Simulation summary

| compound | space group | case | functional | result | expt. |
|---|---|---|---|---|---|
| CsPbBr3 | I4/mcm, no. 140 | -0.8% (110) biaxial strain | DFT (r2SCAN) | lattice constant a 8.209 Å; lattice constant c 11.96 Å; density 4.780 g/cm³; mean distance to the nearest neighbour 3.129 Å; shortest distance from Pb to its first shell of neighbours 2.977 Å; longest distance from Pb to its first shell of neighbours 3.002 Å | unstrained CsPbBr3 (orthorhombic, Pnma): density 4.86 g/cm³ |
| SrIn5 | P6/mmm, no. 191 | [11-20], [0001] shear strain component = +2.25% | DFT (r2SCAN) | mean distance to the nearest neighbour 3.155 Å; shortest distance from In to its first shell of neighbours 3.005 Å; longest distance from In to its first shell of neighbours 3.934 Å | - |